We ran HSE06 on AuSrO2 [C2/m] and found that its unit cell dimension a is 7.072 angstrom, its unit-cell parameter b is 9.863 angstrom and its cell parameter along the c axis is 3.635 angstrom.

When Co substituting for Cu in CuGa3As2Se2 [P-4m2] (1 in 4) is calculated with PBEsol, the unit cell dimension a is 3.982 angstrom, the cell parameter along the c axis is 11.16 angstrom, the average distance from the impurity site to the 4 nearest atoms is 2.339 angstrom and the volume change per atom is 0.019 %.

We ran r2SCAN on a Ti-for-Bi substitution in dibismuth triselenide (Bi2Se3) [R-3c] (1 in every 12 substituted) and found that its unit cell dimension a is 7.329 angstrom, its cell parameter along the c axis is 19.63 angstrom, its average distance from the impurity site to the 6 nearest atoms is 2.656 angstrom and its volume change per atom is -3.297 %.

We ran r2SCAN on Ag substituting for Zn in Cu2ZnGeTe4 [I-4] (1 in 5) and found that its unit cell dimension a is 6.027 angstrom, its cell parameter along the c axis is 12.02 angstrom, its average distance from the impurity site to the 4 nearest atoms is 2.722 angstrom and its volume change per atom is 0.395 %.

We ran PBEsol on a Ti-for-Nb substitution (next to 2 As and 4 P) in ordered Ta0.5Nb0.5As0.5P0.5 [P1] (1 in every 12 substituted) and found that its unit cell dimension a is 3.370 angstrom, its unit-cell parameter b is 3.371 angstrom, its cell parameter along the c axis is 17.34 angstrom, its average distance from the impurity site to the 6 nearest atoms is 2.539 angstrom and its volume change per atom is -0.152 %.

When a Te-for-Sn substitution in kesterite copper zinc tin selenide (1 in every 4 substituted) is calculated with r2SCAN, the unit cell dimension a is 5.728 angstrom, the cell parameter along the c axis is 11.39 angstrom, the average distance from the impurity site to the 4 nearest atoms is 2.745 angstrom and the volume change per atom is 1.106 %.

We ran r2SCAN on a W-for-Ca substitution in C14 Laves phase Cd2Ca (1 in every 12 substituted) and found that its unit cell dimension a is 5.930 angstrom, its cell parameter along the c axis is 9.552 angstrom, its average distance from the impurity site to the 16 nearest atoms is 3.404 angstrom and its volume change per atom is -2.615 %.

When a Cd-for-Al substitution in Al2Ta3C [P4132] (12.5% Cd substitution) is calculated with r2SCAN, the unit cell dimension a is 7.081 angstrom, the average distance from the impurity site to the 12 nearest atoms is 2.905 angstrom and the volume change per atom is 0.938 %.